DFT results

tetragonal CdZnS2 (P-4m2, tetragonal) by DFT-PBE → lowest q = 0 optical phonon frequency ν_opt (minus sign if imaginary) 69.88 cm-1, mean high-frequency relative permittivity 6.117, directionally averaged long-wavelength refractive index 2.473
tetragonal In4P2AsSb (P-4m2, tetragonal), -0.75% biaxial strain in the (001) plane by PBE+D3(BJ) → lowest q = 0 optical phonon frequency ν_opt (minus sign if imaginary) 48.40 cm-1
monoclinic Mg3Hg3Zn2S8 (C2/m, monoclinic) by MACE-MPA-0+D3(BJ) (machine-learned potential) → lowest q = 0 optical phonon frequency ν_opt (minus sign if imaginary) -79.94 cm-1
hexagonal-diamond Ge (P63/mmc), -0.75% biaxial strain in the (0001) plane by DFT-PBE → lowest q = 0 optical phonon frequency ν_opt (minus sign if imaginary) 50.22 cm-1